Simulation summary

## w-InN, B in an interstitial position, with the pure elements as reservoirs
HSE results
remark: an unsure finite-size correction; a lower state may be missing; not checked against measurements
defect formation energy E^f for a mid-gap Fermi level: -1.59 eV
thermodynamically stable charge state at E_F = E_VBM + E_g/2: 3 e
E_f(q = +3, E_F = E_VBM): -2.60 eV

## an isolated pair of neutral Li and Y atoms, lowest electronic state found, relative to the separate atoms
scalar-relativistic CCSD(T) results
remark: not checked against measurements
pair potential V(r) at r = 0.8 Å: 73.23 eV
pair potential V(r) at r = 0.9 Å: 49.22 eV
pair potential V(r) at r = 1 Å: 33.18 eV
pair potential V(r) at r = 1.1 Å: 22.34 eV
pair potential V(r) at r = 1.2 Å: 15.08 eV
pair potential V(r) at r = 1.8 Å: 1.883 eV

## amorphous indium gallium zinc oxide with an atomic ratio of In:Ga:Zn = 3:1:1, 11 O atoms (those within 4 Å of the defect) at an O vacancy (charge +2; the missing O was bonded to 2 In, 1 Ga and 1 Zn; nearest metals Zn at 2.1 Å, In at 2.4 Å, Ga at 2.5 Å, In at 2.7 Å and Zn at 3.3 Å)
r²SCAN results
remark: not checked against measurements; a learned potential made the glass; includes a lasting rearrangement of the glass; without the cell's charged background, about 0.2 eV higher per unit of positive charge
average initial-state O 1s BE shift vs. the same atoms in the defect-free cell: 0.19 eV

## gaseous GeH(AsH3), name: (arsine)hydridogermanium
ωB97M-V//ωB97X-D3(BJ) results
remark: not checked against measurements
first adiabatic ionization energy: 6.66 eV